With harmonic transition-state theory on optB88-vdW//rev-vdW-DF2, we obtain for NH$_{2}$NH* dissociation into NH$_{2}$* and NH* on Ir(100) (remark: the same calculation in rev-vdW-DF2 missed its lab check on barriers) a log10(k$_{1}$/s⁻¹), forward step, T = 200 °C of 10.6, a log10(k$_{1}$/s⁻¹), forward step, T = 300 °C of 11.1, a log10(k$_{1}$/s⁻¹), forward step, T = 400 °C of 11.5 and a log10 k$_{b}$ (s⁻¹ per site, unit coverages) at 300 °C of -3.3.

Calculations on gaseous MoO2(CH3CH2O)Br with ωB97X-D3(BJ) yield an electric dipole magnitude of 3.92 D.

Calculations on a C atom (in C8H13Pt; bonded to 3 C) of reacted Pt(MeCp)Me3 (split into C8H13Pt (on Ge and Si) and CH3 (on Si)) on bare Si$_{0.5}$Ge$_{0.5}$(100) in the p(2×2) buckled-dimer reconstruction (adsorption density 0.82 nm⁻²) with PBEsol ΔSCF on r2SCAN+rVV10 geometries (remark: its lab check passed, but had no case like this; one random arrangement of the alloy; other products may be lower; less sure, as electrons probably drifted into a level that the hole pulls down) yield a C 1s BE (vs. E$_{vac}$ of the adsorbate-free surface, one-point calibration to experiment) of 289.59 eV.

With transition-state theory on rev-vdW-DF2 with r2SCAN+rVV10's prefactor, we obtain for a single F adatom on bare InP(110) (remark: the same calculation in r2SCAN+rVV10 missed its lab check on barriers; the prefactor is assumed, and may be tenfold off) a hopping rate per path in the easiest direction at 25 °C of 1.2e+09 s⁻¹, a hopping rate per path in the easiest direction at 100 °C of 5.8e+09 s⁻¹, a hopping rate per path in the easiest direction at 250 °C of 3.5e+10 s⁻¹ and a hopping rate per path in the easiest direction at 400 °C of 9.5e+10 s⁻¹.

With HSE06 ΔSCF on r2SCAN+rVV10 geometries, we obtain for an O atom (in C12H10Co2O6; bonded to C, and to Al of the surface; O-C 1.19 Å, O-surface Al 2.02 Å) of reacted dicobalt hexacarbonyl tert-butylacetylene (rearranged) on clean AlN(10$\bar{1}$0) (adsorption density 0.59 nm⁻²) (remark: its lab check passed, but had no case like this; other products may be lower; less sure, as electrons probably drifted into a level that the hole pulls down) an O 1s BE (vs. E$_{vac}$ of the adsorbate-free surface, one-point calibration to experiment) of 538.77 eV.

With DFT-r2SCAN, we obtain for an O atom (bonded to 2 Ga and 1 Zn; 3.02 Å from the defect) at an O vacancy holding one H (charge -1; as H on metal; the missing O was bonded to 3 Ga; nearest metals Ga at 1.7 Å, Ga at 1.8 Å, Ga at 2.2 Å, Zn at 2.9 Å and Ga at 3.1 Å) in amorphous ternary oxide containing gallium and zinc in a mole ratio of 2 to 1 (remark: such values missed their lab check; a learned potential made the glass; metals trap two of the electrons) a ¹⁷O C_Q of 5.66 MHz and an asymmetry parameter η of the electric field gradient tensor of 0.37.

Calculations on the Ag$_{Mg}$ defect in B1 magnesium monoxide (overall spin moment 1 μB when the defect charge is 0, 0 μB when it is -1) with DFT-HSE06 (remark: from an extrapolated curve; such barriers missed their lab check, and real ones can be far lower) yield an E$_{b}$,p (classical, CC diagram, q = -1 before capture) of 0.46 eV.

With r2SCAN+rVV10, we obtain for the band of the bend of OH bonded to Hf and In (the lower in wavenumber of 2 such; one mode per cell) at the reacting site before the step O-H* + O-HfCl3* → (O)2HfCl2* + HCl (earlier: HfCl4 binds at O-H and loses Cl as HCl) on amorphous InGaZnO4 with 6.9 OH per nm² (1.2 nm² cell) (remark: not checked against measurements; one small patch, and a learned potential made the glass) an infrared intensity per cell for polarization perpendicular to the surface of 58 km/mol.

Calculations on Al on Ge's site next to N on O's site in α-quartz GeO2 in P3121 (charge 0, spin 1, about C1 symmetry, nucleus: N with 1 Ge at 1.88 Å and 1 Al at 1.97 Å, part of the defect and with the most spin) with DFT-HSE06 yield a local p-channel spin population (PAW-sphere projection) of 1.185 electrons.

Calculations on CH$_{3}$C(O)$_{2}$CHC(O)O adsorbed on the Rh (100) facet with r2SCAN+rVV10//rev-vdW-DF2 (remark: the same calculation in rev-vdW-DF2 missed its lab check) yield an E$_{f}$ [CH$_{4}$(g)/H$_{2}$O(g)/H$_{2}$(g) reference] of 4.69 eV.

With HSE06 on r2SCAN geometries, we obtain for an O atom (bonded to 4 Zn at 1.95 to 2.01 Å) in amorphous ternary oxide containing indium and zinc in a mole ratio of 1 to 2 (no defects, quench #7) (remark: such values missed their lab check; a learned potential made the glass) a ¹⁷O C_Q of 2.76 MHz.

Calculations on C on O's site in HfZrO4 in Pc (on the O site with 2 Hf + 2 Zr neighbours at a mean 2.19 Å, net spin 1 μB at charge +5 and 0 μB at charge +4) with DFT-r2SCAN (remark: it has rearranged away from the named sites; one charge is never the lowest (negative U); an unsure charge correction; a lower structure may be missing; such values missed their lab check) yield a relaxation energy in charge state +5, from the equilibrium geometry of charge state +4 of 1.40 eV, a Huang–Rhys factor in charge state +5, starting from the geometry of charge state +4 of 31, a ħω_eff, charge state q = +5, along the +5/+4 configuration coordinate of 40 meV, a relaxation energy in charge state +4, from the equilibrium geometry of charge state +5 of 1.51 eV, a Huang–Rhys factor in charge state +4, starting from the geometry of charge state +5 of 31 and a ħω_eff, charge state q = +4, along the +5/+4 configuration coordinate of 45 meV.

With rev-vdW-DF2 on r2SCAN+rVV10 geometries, we obtain for the reaction Ti-O + HCl → Ti-Cl + H-O of one molecule with one Ti-O bond in amorphous SrTiO3 (lowest found in a search over such bonds) (remark: the same calculation in r2SCAN+rVV10 missed its lab check on reaction energies; a learned potential made the glass; the search is unsure in glasses with a metal; the attacked bond doesn't fully break; includes a lasting rearrangement of the glass) a reaction energy ΔE referenced to the isolated molecule and the bare glass, negative if favorable of -1.23 eV.

With r2SCAN+rVV10, we obtain for La,Ti-codoped m-Hf$_{0.5}$Zr$_{0.5}$O$_{2}$ (P21/c), 12.5% La and 6.25% Ti per cation site, compensating V_O on 3.12% of O sites (relaxed lattice parameters and positions (zero stress), one Hf$_{13}$Zr$_{13}$La$_{4}$Ti$_{2}$O$_{62}$ SQS, no configurational averaging) an average length of bonds to Ti of 1.968 Å.

With HISS, we obtain for a Si dangling bond (backed by two Si and one O) with B in place of the Si near the interface of SiO2 on Si0.75Ge0.25(001) strained to Si (in the Si$_{0.75}$Ge$_{0.25}$, 0.8 Å away from interface 2) (remark: one site in one model; not checked against measurements) a passivation reaction energy (negative if exothermic) exchanging atoms with α-rhombohedral B and Si (Fermi level at mid-gap of Si0.75Ge0.25) of -0.40 eV.

With transition-state theory on r2SCAN+rVV10, we obtain for Ta/W(110) (single adatom, 3% biaxial compression) (remark: not checked against measurements) a hopping rate per path in the easiest direction at 25 °C of 1.4 s⁻¹, a hopping rate per path in the easiest direction at 100 °C of 370 s⁻¹, a hopping rate per path in the easiest direction at 250 °C of 210000 s⁻¹ and a hopping rate per path in the easiest direction at 400 °C of 7.1e+06 s⁻¹.